Calculated properties

r2SCAN predicts that the O<sub>C</sub>–V<sub>C</sub> complex in 4H-SiC (4H polytype, charge +2, on the C site with 4 Si at 1.89 Å and the C site with 4 Si at 1.88 to 1.90 Å) (remark: such values missed their lab check; the frozen core may make Si's shifts 10 to 20% too large) has an initial-state Si 2p binding-energy shift from the perfect crystal (one atom 1.5 Å from the defect's centre) of 0.96 eV, an initial-state Si 2p binding-energy shift from the perfect crystal (one atom 2.0 Å from the defect's centre) of 1.79 eV, an initial-state Si 2p binding-energy shift from the perfect crystal (mean over 2 atoms 2.5 Å from the defect's centre) of 1.39 eV, an initial-state Si 2p binding-energy shift from the perfect crystal (mean over 2 atoms 3.0 Å from the defect's centre) of 1.62 eV and an initial-state Si 2p binding-energy shift from the perfect crystal (one atom 3.5 Å from the defect's centre) of 0.34 eV.